According to PBEsol + defect scattering theory, the rearranged defect that began as C on Ca's site in Al4Ca (space group I4/mmm) (remark: not checked against measurements; a host atom left its site as it relaxed; may depend on the cell's size) has a residual resistivity in the dilute limit (averaged over directions) of 69.0 μΩ cm per at.%.
According to LAK + defect scattering theory, the vacancy-nitrogen pair (V$_{\mathrm{Zr}}$–N$_{\mathrm{i}}$) in ZrSi (space group Cmcm) (remark: not checked against measurements) has a residual resistivity in the dilute limit (averaged over directions) of 77.7 μΩ cm per at.%.
At the LAK + defect scattering theory level, off-center Cl on Pd's site in PdSi (space group Pnma) (remark: not checked against measurements; only metastable, as the same atoms are lower as a pair) shows a residual resistivity in the dilute limit (averaged over directions) of 37.7 μΩ cm per at.%.
At the LAK + defect scattering theory level, N at a vacancy of Au near Au on Al's site in AuAl (space group P2$_{1}$/m) (replacing one 2e Al atom whose nearest neighbor is Au at 2.61 Å, cell with β = 92°) (remark: not checked against measurements; less reliable, as a host atom has left its site; may depend on the cell's size) shows a residual resistivity in the dilute limit (averaged over directions) of 37.8 μΩ cm per at.%.
At the PBEsol + defect scattering theory level, the rearranged configuration of C initially on the Rh site in RhSi (space group Pnma) (remark: not checked against measurements; only the initial slope, as a whole at.% may add far less; a host atom left its site as it relaxed) shows a residual resistivity in the dilute limit (averaged over directions) of 275 μΩ cm per at.%.
According to r2SCAN + defect scattering theory, the rearranged configuration of C initially on the Ca site in CaSi$_{2}$ (space group R$\bar{3}$m) (remark: not checked against measurements; a host atom left its site as it relaxed) has a residual resistivity in the dilute limit (averaged over directions) of 122 μΩ cm per at.%, a residual resistivity in the dilute limit (along a) of 98.6 μΩ cm per at.% and a residual resistivity in the dilute limit (along c) of 169 μΩ cm per at.%.
According to r2SCAN + defect scattering theory, the vacancy-oxygen pair (V$_{\mathrm{Lu}}$–O$_{\mathrm{i}}$) in Al$_{3}$Lu (space group Pm$\bar{3}$m) (remark: not checked against measurements) has a residual resistivity in the dilute limit of 24.1 μΩ cm per at.%.
According to RPBE + defect scattering theory, interstitial N next to a vacancy of Al in Al3Ta (space group I4/mmm) (vacancy on the 4d Al site, D022 structure) (remark: not checked against measurements; only the initial slope, as a whole at.% may add far less; spin-orbit coupling would change it) has a residual resistivity in the dilute limit (averaged over directions) of 196 μΩ cm per at.%.